DFT results

TaSn2S6 (P-3m1), on the lattice of TaSn2Se6
functional: r2SCAN+rVV10
density of states N(E) averaged over approximately EF ± 0.2 eV: 0.292 states/eV per atom

hexagonal PbBi5 (P-62m, hexagonal), pressure: 3 GPa
functional: r2SCAN
remark: doubtful
density of states N(E) averaged over approximately EF ± 0.2 eV: 0.518 states/eV per atom

In2NSb (R3m), on the lattice of In2NAs
functional: PBEsol
density of states N(E) averaged over approximately EF ± 0.2 eV: 0.317 states/eV per atom
avg. Fermi velocity vF: 4.669 10⁵ m/s

monoclinic CoI2 (C2/m, monoclinic)
functional: optB88-vdW
remark: doubtful: the cell's symmetry or starting geometry may have kept it from a lower structure
density of states N(E) averaged over approximately EF ± 0.2 eV: 1.121 states/eV per atom
spin polarisation in the vicinity of the Fermi level: -5.12 %
largest atomic spin magnetic moment: 1.385 Bohr magnetons